{"formula": "amorphous InGaZnO4", "case": "O atom (bonded to 1 In, 2 Ga and 1 Zn; 3.70 Å from the defect) at an O vacancy (charge +2; the missing O was bonded to 2 In and 2 Zn; nearest metals Zn at 2.2 Å, In at 2.3 Å, In at 2.4 Å, Zn at 2.5 Å and Zn at 3.4 Å)", "xc": "HSE06 on r2SCAN geometries", "remark": "such values missed their lab check; a learned potential made the glass", "¹⁷O NMR quadrupolar coupling parameter C_Q [MHz]": 3.42}